crystal	symmetry	case	functional	calculated band gap [eV]
In8P3Sb5	Cm	Cm order with 54% unlike pairs	HSE06	0.3
WPO5	C2/c	-	HSE06	0.0